Calculated properties

Calculations on ordered Mg0.75Cd0.125Zn0.125O (P4/mmm) with r2SCAN shifted to the HSE06 gap yield a refractive index perpendicular to the c axis at 589 nm of 1.84 and a RI at 589 nm (along c) of 1.83. With r2SCAN+U shifted to the HSE06 gap, we obtain for CoCu2O7Ra2Y (Pmmm) a refractive index at 589 nm for light polarized along a of 3.10, a real part of the refractive index for E ∥ b at 589 nm of 3.45 and a RI at 589 nm (along c) of 2.51. Calculations on C6H17GeN3S3 (P-1) with r2SCAN+rVV10 shifted to the HSE06 gap yield a 589 nm refractive index along an indicatrix axis inclined at 27° to b of 1.86, a 589 nm refractive index along an indicatrix axis inclined at 39° to a of 1.90 and a refractive index at 589 nm at 16° to the c axis of 1.95. Calculations on Gd2Ge2O7 (C2/m) with r2SCAN shifted to the HSE06 gap yield a refractive index at 589 nm at 5° to the c axis of 1.79, a real part of the refractive index for E ∥ b at 589 nm of 1.82 and a refractive index at 589 nm nearly normal to the bc plane of 1.84. In the lab, Gd2Ge2O7 (phase not stated) shows a refractive index of 1.922. Calculations on AlKNa2P2 (Ibam) with r2SCAN+rVV10 shifted to the HSE06 gap yield a refractive index at 589 nm for light polarized along a of 2.64, a real part of the refractive index for E ∥ b at 589 nm of 2.89 and a RI at 589 nm (along c) of 2.90. With r2SCAN+rVV10 shifted to the HSE06 gap, we obtain for Al2InSb3 (Cc) a refractive index at 589 nm at 28° to the c axis of 4.04, a real part of the refractive index for E ∥ b at 589 nm of 4.05 and a 589 nm refractive index along an indicatrix axis inclined at 47° to a of 4.09. Calculations on C12H22O2 (P2_1) with r2SCAN+rVV10 shifted to the HSE06 gap yield a refractive index at 589 nm at 43° to the c axis of 1.59, a 589 nm refractive index along an indicatrix axis inclined at 40° to a of 1.63 and a real part of the refractive index for E ∥ b at 589 nm of 1.63. With r2SCAN+rVV10 shifted to the HSE06 gap, we obtain for C6F2N10O10 (P2_1/c) a refractive index at 589 nm at 49° to the c axis of 1.70, a real part of the refractive index for E ∥ b at 589 nm of 1.76 and a 589 nm refractive index along an indicatrix axis inclined at 21° to a of 1.91. With r2SCAN shifted to the HSE06 gap, we obtain for ordered ZnSiAs0.5P1.5 (C2) a refractive index at 589 nm at 14° to the c axis of 3.37, a real part of the refractive index for E ∥ b at 589 nm of 3.37 and a 589 nm refractive index along an indicatrix axis inclined at 13° to a of 3.40. With r2SCAN+rVV10 shifted to the HSE06 gap, we obtain for GeS2 (Ibam) a refractive index at 589 nm for light polarized along a of 2.19, a real part of the refractive index for E ∥ b at 589 nm of 2.17 and a RI at 589 nm (along c) of 2.47. In the lab, GeS2 (amorphous) shows a refractive index of 2.2 (at 589 nm). With r2SCAN+rVV10 shifted to the HSE06 gap, we obtain for Bi2Cl2SeTe (P3m1) a refractive index perpendicular to the c axis at 589 nm of 3.44 and a RI at 589 nm (along c) of 2.97. With r2SCAN+rVV10 shifted to the HSE06 gap, we obtain for Br6S2Sn5 (C2/m) a refractive index at 589 nm at 34° to the c axis of 2.78, a real part of the refractive index for E ∥ b at 589 nm of 2.92 and a 589 nm refractive index along an indicatrix axis inclined at 24° to a of 2.94. With r2SCAN+U+rVV10 shifted to the HSE06 gap, we obtain for ordered Cs1.5Li0.5CoBr4 (P-3m1) a refractive index perpendicular to the c axis at 589 nm of 1.76 and a RI at 589 nm (along c) of 1.79. Calculations on C15H13NiS4 (P-1) with r2SCAN+rVV10 shifted to the HSE06 gap yield a 589 nm refractive index along an indicatrix axis inclined at 14° to b of 1.73, a 589 nm refractive index along an indicatrix axis inclined at 45° to a of 2.16 and a refractive index at 589 nm at 35° to the c axis of 2.64. With r2SCAN+rVV10 shifted to the HSE06 gap, we obtain for ZrSnF6 (P2/c) a real part of the refractive index for E ∥ b at 589 nm of 1.75, a refractive index at 589 nm nearly normal to the bc plane of 1.78 and a refractive index at 589 nm at 7° to the c axis of 1.81. With r2SCAN shifted to the HSE06 gap, we obtain for BaF6Mg (C2/m) a 589 nm refractive index along an indicatrix axis inclined at 41° to a of 1.43, a real part of the refractive index for E ∥ b at 589 nm of 1.53 and a refractive index at 589 nm at 34° to the c axis of 2.32. With r2SCAN+rVV10 shifted to the HSE06 gap, we obtain for GeSbSe (Pnna) a refractive index at 589 nm for light polarized along a of 4.17, a real part of the refractive index for E ∥ b at 589 nm of 4.05 and a RI at 589 nm (along c) of 4.67. With r2SCAN+rVV10 shifted to the HSE06 gap, we obtain for C10H12N2 (P2_1/c) a real part of the refractive index for E ∥ b at 589 nm of 1.70, a 589 nm refractive index along an indicatrix axis inclined at 3° to a of 1.76 and a 589 nm index of refraction with vibration direction nearly normal to (001) of 1.90. With r2SCAN+U shifted to the HSE06 gap, we obtain for BaCrO6Sb (P312) a refractive index perpendicular to the c axis at 589 nm of 2.25 and a RI at 589 nm (along c) of 2.16. Calculations on Na2O7RaU2 (I4/mmm) with r2SCAN+U shifted to the HSE06 gap yield a refractive index perpendicular to the c axis at 589 nm of 1.98 and a RI at 589 nm (along c) of 2.01. Calculations on C7H16AgB11N4 (P-1) with r2SCAN+rVV10 shifted to the HSE06 gap yield a 589 nm refractive index along an indicatrix axis inclined at 24° to b of 1.73, a 589 nm refractive index along an indicatrix axis inclined at 21° to a of 1.76 and a refractive index at 589 nm at 47° to the c axis of 1.79. Calculations on C9H10Br2N2O3 (P-1) with r2SCAN+rVV10 shifted to the HSE06 gap yield a 589 nm refractive index along an indicatrix axis inclined at 33° to a of 1.57, a 589 nm refractive index along an indicatrix axis inclined at 60° to b of 1.82 and a 589 nm refractive index along an indicatrix axis inclined at 30° to b of 1.92. Calculations on C12H16CaCl2N4O4 (C2/c) with r2SCAN+rVV10 shifted to the HSE06 gap yield a real part of the refractive index for E ∥ b at 589 nm of 1.57, a 589 nm refractive index along an indicatrix axis inclined at 43° to a of 1.82 and a refractive index at 589 nm at 15° to the c axis of 1.84. With r2SCAN shifted to the HSE06 gap, we obtain for GeO5PdSr (C2/c) a refractive index at 589 nm nearly normal to the bc plane of 2.48, a real part of the refractive index for E ∥ b at 589 nm of 2.74 and a refractive index at 589 nm at 3° to the c axis of 2.71.